Calculated properties

elementary step *SiIOCH(CH2N(CH3)2)(CH3) → *SiOCH(CH2N(CH3)2)(CH3) + *I over NiSi2(111) (Si-terminated); r2SCAN+rVV10//rev-vdW-DF2 (remark: not checked against measurements); ΔE of reaction with adsorbates at infinite separation -0.20 eV
reaction of adsorbed Zn(C2H5) with adsorbed RuOF4 to form adsorbed Zn(C2H5)F and RuOF3 on Ru(0001); r2SCAN+rVV10//rev-vdW-DF2 (remark: this method puts whole depositions too far uphill); ΔE of reaction with adsorbates at infinite separation -0.43 eV
splitting of adsorbed SiC into adsorbed carbon and adsorbed Si on Al-terminated Al3Ti(110); r2SCAN+rVV10//rev-vdW-DF2 (remark: not checked against measurements); ΔE of reaction with adsorbates at infinite separation 0.70 eV
Cl-Si(100) surface (2×1, 1 Cl on each dimer atom), etch step (*Si)2(*SiCl)Si• + XeF2(g) → (*Si)2(*SiCl)SiF + XeF(g) (the dangling bond taking F from XeF2), 1.18 nm² surface cell; HSE06-D3(BJ)//r2SCAN+rVV10 with a ωB97M-V cluster correction (remark: not checked against measurements); E_rxn (non-interacting products minus non-interacting reactants) -3.44 eV; reaction energy ΔEr (free reactants to adsorbed products, desorption excluded) -3.63 eV; energy required to desorb the volatile reaction product 0.19 eV
loss of one H atom from adsorbed CH3NHCH to the Rh(111) surface, leaving CH3NHC* and H*; optB88-vdW//rev-vdW-DF2 (remark: not checked against measurements); ΔE of reaction with adsorbates at infinite separation -0.40 eV
the reaction MoO(NH)(OH)* + H* → MoO(NH)* + H2O* on Mo/N-terminated β-Mo2N(001); RPBE//rev-vdW-DF2 (remark: this method puts whole depositions too far uphill); ΔE of reaction with adsorbates at infinite separation 0.47 eV
Re(0001) with 1.0×10¹⁴ F/cm² on its terrace, etch step *ReF5 + *F → ReF6(g) (the Re is an adatom, and takes F from the terrace), 1.05 nm² surface cell; rev-vdW-DF2//r2SCAN+rVV10 (remark: not checked against measurements); reaction energy with the adsorbed products as the final state 0.96 eV
amorphous HfO2 with 6.7 OH per nm², reaction [C4H4N]* + HfCl4 → Cl* + [C4H4N]HfCl3 at a full inhibitor layer of pyrrole (bound by pyrrole + OH* → C4H4N* + H2O; 3.3 per nm²), less one molecule per cell,, 1.19 nm² cell; r2SCAN+rVV10 (remark: not checked against measurements; in the adsorbed product the ligand only bridges to the surface; one patch of a glass that a learned potential made); reaction energy before product desorption, relative to the separated reactants -1.10 eV
SiCl3I(ads) → SiCl2I(ads) + Cl(ads) on Si-terminated PtSi(011) (axes b < a < c); r2SCAN+rVV10//rev-vdW-DF2 (remark: not checked against measurements); ΔE of reaction with adsorbates at infinite separation -1.78 eV
otherwise clean Si0.75Ge0.25(001)-(2×1) coherently strained to Si (−1.0% strain), reaction H* + H* → H2(g) (recombinative desorption) at neighbouring atoms of two dimers in one row (Si-H and Si-H), 2.36 nm² surface cell; HSE06-D3(BJ)//r2SCAN+rVV10 (remark: not checked against measurements; one random arrangement of the alloy); E_rxn to fully separated products 1.69 eV; ΔE(ads. products), pre-desorption reaction energy 1.58 eV; E_des (product) 0.11 eV
SnO2 (rutile, P4₂/mnm, clean (110) surface), ligand transfer O* + SF4 → O-SF3* + F*, which hands F to a top Sn atom (originally bonded to 5 O), 1.29 nm² surface cell; RPBE//r2SCAN+rVV10 (remark: not checked against measurements; sensitive to the slab's thickness); reaction energy from the separated reactants to the product -0.91 eV
CH2CCHCCH* + O* -> CHCCHCCH* + OH* on Mo (321); rev-vdW-DF2 (remark: not checked against measurements); ΔE of reaction with adsorbates at infinite separation 0.31 eV
CH3CH* → CH3C* + H* on Al/Rh-terminated RhAl(110); rev-vdW-DF2 (remark: not checked against measurements); ΔE of reaction with adsorbates at infinite separation -0.17 eV
dissociation of adsorbed Co(CH2CHCH) into adsorbed Co and adsorbed CH2CHCH on the mixed Al/Co-terminated CoAl(110) surface; r2SCAN+rVV10//rev-vdW-DF2 (remark: this method puts whole depositions too far uphill; the energy of spin polarization is rev-vdW-DF2's; the program warned about an electronic state; the slab's lower magnetic state isn't used); ΔE of reaction with adsorbates at infinite separation -0.05 eV
dissociation step SiH2N(CH3)2(a) → N(CH3)2(a) + SiH2(a) on the Si-terminated (10-11) slab of hexagonal MoSi2; r2SCAN+rVV10//rev-vdW-DF2 (remark: not checked against measurements; the surface itself rearranges); ΔE of reaction with adsorbates at infinite separation -0.05 eV
bare amorphous Al2O3 substrate, reaction HfCl4 → HfCl3* + Cl* at a full inhibitor layer of (dimethylamino)trimethylsilane (bound by SiMe3(NMe2) → SiC4H12N* + CH3*; 0.9 per nm²), 1.11 nm² supercell; rev-vdW-DF2//r2SCAN+rVV10 (remark: not checked against measurements; in the adsorbed product the ligand only bridges to the surface; one patch of a glass that a learned potential made); reaction energy before product desorption, relative to the separated reactants -1.52 eV